DFT results

1. orthorhombic BaS$_{3}$ (100) (space group #41), 6.8 Å thin film: r2SCAN+SOC conduction band minimum below the vacuum level 3.1 eV
2. SiGe (space group P-6m2), (0001) surface, 19.3 Å film, hydrogen-capped: r2SCAN conduction band minimum below the vacuum level 3.6 eV
3. cubic CdO (111) (space group #223), 7.2 Å thin film: r2SCAN+rVV10 conduction band minimum below the vacuum level 4.7 eV
4. K2NiF4-type Ba$_{2}$ZrO$_{4}$ (100), 8.3 Å thin film: PBEsol conduction band minimum below the vacuum level 1.0 eV
5. monoclinic Ba$_{2}$SrIn$_{2}$As$_{4}$ (010) (space group #12), 6.5 Å thin film: PBEsol conduction band minimum below the vacuum level 3.1 eV
6. trigonal LaPtSbO$_{6}$ (11$\bar{2}$0) (space group #149), 5.3 Å thin film: HSE06 conduction band minimum below the vacuum level 4.6 eV
7. monoclinic ScSe$_{2}$ (001) (space group #12), 15.7 Å thin film: LDA conduction band minimum below the vacuum level 4.7 eV
8. orthorhombic Ag$_{3}$AsS$_{4}$ (100) (space group #31), 7.7 Å thin film: PBEsol conduction band minimum below the vacuum level 4.4 eV
9. tetragonal ReCr$_{2}$O$_{6}$ (101) (space group #136), 8.0 Å thin film: HISS conduction band minimum below the vacuum level 3.6 eV
10. monoclinic Rb$_{2}$H$_{2}$Te (010) (space group #15), 11.8 Å thin film: LDA conduction band minimum below the vacuum level 1.6 eV
11. RhPCl2, Si substituting for P in a sheet, 1 in 9: HSE03 (remark: doubtful: the cell's symmetry or starting geometry may have kept it from a lower structure) conduction band minimum below the vacuum level 6.7 eV
12. trigonal SrFeO$_{6}$I (11$\bar{2}$0) (space group #149), 5.2 Å thin film: HSE06 (remark: not the ground state) conduction band minimum below the vacuum level 5.1 eV
13. rhombohedral Cd$_{3}$ZnSTe$_{3}$ (11$\bar{2}$0) (space group #160), 8.8 Å thin film: PBEsol conduction band minimum below the vacuum level 3.9 eV
14. trigonal RbMnVBr$_{6}$ (11$\bar{2}$0) (space group #149), 6.7 Å thin film: vdW-DF-cx conduction band minimum below the vacuum level 5.2 eV
15. monoclinic Al$_{2}$PN (010) (space group #8), 15.6 Å thin film: PBEsol+D3 conduction band minimum below the vacuum level 3.1 eV
16. In$_{2}$S$_{3}$, freestanding sheet: vdW-DF2 conduction band minimum below the vacuum level 5.4 eV
17. monoclinic RbTlS (110) (space group #12), 16.8 Å thin film: MS1 conduction band minimum below the vacuum level 2.1 eV
18. orthorhombic BaCaCdAs$_{2}$ (100) (space group #36), 6.6 Å thin film: PBEsol conduction band minimum below the vacuum level 3.4 eV
19. tetragonal MgSeO$_{4}$ (100) (space group #82), 13.5 Å thin film: N12-SX conduction band minimum below the vacuum level 4.4 eV
20. monoclinic Tl$_{3}$SeF (010) (space group #11), 4.2 Å thin film: HSE06 conduction band minimum below the vacuum level 2.0 eV
21. hexagonal CsH (10$\bar{1}$0) (space group #194), 7.4 Å thin film: HSE06 conduction band minimum below the vacuum level 0.4 eV
22. monoclinic YFeF$_{6}$ (100) (space group #12), 10.5 Å thin film: LDA conduction band minimum below the vacuum level 8.0 eV
23. W3Mo2S10, neutral W-on-Mo antisite (site 1 of 2) in a sheet, 30-atom cell: HSE12s conduction band minimum below the vacuum level 4.0 eV
24. monoclinic Ca$_{2}$Ti$_{2}$SnO$_{8}$ (110) (space group #12), 15.8 Å thin film: HSE06 conduction band minimum below the vacuum level 2.5 eV
25. ScAgP$_{2}$Se$_{6}$, freestanding sheet: LDA conduction band minimum below the vacuum level 4.3 eV
26. monoclinic TlPO$_{3}$ (001) (space group #14), 6.0 Å thin film: r2SCAN conduction band minimum below the vacuum level 2.4 eV
27. hexagonal YH3O3 (space group P63/m), (0001) surface, 5.2 Å film: HSE12s conduction band minimum below the vacuum level 1.2 eV
28. orthorhombic LaBiO$_{3}$ (100) (space group #62), 6.5 Å thin film: r2SCAN conduction band minimum below the vacuum level 2.7 eV
29. Hf4ZrSe10 (space group C2/m), sheet, 2 layers: r2SCAN+D3(BJ) conduction band minimum below the vacuum level 5.0 eV
30. Ga4N2PAs (space group Cm), (010) surface, 3.5 Å film: HSE06 conduction band minimum below the vacuum level 2.8 eV
31. CdZnSeTe (space group Cc), (010) surface, 4.3 Å film: PBEsol conduction band minimum below the vacuum level 3.4 eV
32. orthorhombic Ca$_{2}$MgO$_{3}$ (001) (space group #71), 9.8 Å thin film: MS-PBEl conduction band minimum below the vacuum level 1.0 eV